DFT results

At the DFT (PBE) level, the Mg_Zn defect in orthorhombic ZnCa2GeSi2 (Pmm2) (1 out of 4) shows a DOS within ~0.4 eV of E$_F$ of 0.344 states/eV per atom.
At the revPBE level, SnMoS4 (P21/m) shows a DOS within ~0.4 eV of E$_F$ of 0.256 states/eV per atom.
At the PBE+D3(BJ) level, an iodine-on-sulfur substitution (next to 3 Ta) in trigonal TaMoS$_2$Se$_2$ (P3m1) (1 of 8 replaced) shows a DOS within ~0.4 eV of E$_F$ of 0.258 states/eV per atom.
According to AM05, In substituting for Ir in IrO2 (Pa-3) (1 in 8) has a DOS within ~0.4 eV of E$_F$ of 0.596 states/eV per atom.
According to DFT (PBEsol), a neutral nickel vacancy defect (site 2 of 2) in rhombohedral MgNi$_4$S$_8$ (R$\bar{3}$m) (26 atoms/cell) has a DOS within ~0.4 eV of E$_F$ of 0.560 states/eV per atom.
At the DFT-LDA level, rhombohedral PtAuIn$_4$ (R$\bar{3}$m) shows a DOS within ~0.4 eV of E$_F$ of 0.372 states/eV per atom.
At the PBE+D3(BJ) level, a silicon-on-aluminum substitution in trigonal Al$_2$Cu (P$\bar{3}$m1) (1 of 18 replaced) shows a DOS within ~0.4 eV of E$_F$ of 0.271 states/eV per atom.
At the r2SCAN+rVV10 level, a boron-on-nitrogen substitution (next to 4 Nb and 2 Ta) in orthorhombic TaNb$_3$N$_4$ (Fmm2) (25% B doping) shows a DOS within ~0.4 eV of E$_F$ of 0.501 states/eV per atom.
According to DFT (PBE), a neutral platinum antisite on the silicon site in alpha-diplatinum silicide (24 atoms/cell) has a DOS within ~0.4 eV of E$_F$ of 0.404 states/eV per atom.
According to DFT (PBE), a germanium-on-silicon substitution (site 3 of 4) in orthorhombic LaPtInSi$_2$ (Pmm2) (25% Ge doping) has a DOS within ~0.4 eV of E$_F$ of 0.368 states/eV per atom.
At the PW91 level, orthorhombic Zr$_3$WRu$_2$Si$_3$ (Amm2) shows a DOS within ~0.4 eV of E$_F$ of 0.411 states/eV per atom.
According to revTPSS, a neutral silver vacancy defect (site 3 of 3) in dyscrasite (Ag$_3$Sb) (Pmm2) (32 atoms/cell) has a DOS within ~0.4 eV of E$_F$ of 0.322 states/eV per atom.
At the r2SCAN meta-GGA level, Al substituting for Si (site 1 of 4) in Si4CGe3 (R3m) (25% Al) shows a DOS within ~0.4 eV of E$_F$ of 0.175 states/eV per atom.
At the revPBE level, a two-dimensional crystal of Mo$_3$WTe$_8$ shows a DOS within ~0.4 eV of E$_F$ of 0.270 states/eV per atom.
At the DFT-LDA level, an arsenic-on-selenium substitution in pyrite palladium diselenide (12.5% As doping) shows a DOS within ~0.4 eV of E$_F$ of 0.529 states/eV per atom.
At the DFT (PBE) level, a silver-on-nickel substitution in cubic YNi$_2$ (Fd$\bar{3}$m) (1 of 16 replaced) shows a DOS within ~0.4 eV of E$_F$ of 0.699 states/eV per atom.